DFT results

1. Nb3B4 [Immm]: MS2 theoretical band gap 0.00 eV; vs experiment: band gap = 0 eV (metallic, no gap)
2. MgLa2SnO6 [R-3], on the lattice of MgLa2VO6: HSE06 hybrid DFT theoretical band gap 6.34 eV
3. Y2Au2In [P4/mbm]: r2SCAN meta-GGA theoretical band gap 0.00 eV
4. Fe6TlGe [P4/mmm]: HSE06 hybrid DFT (remark: doubtful: it relaxed to a cell whose proportions differ from the given one's by over 8%) theoretical band gap 0.00 eV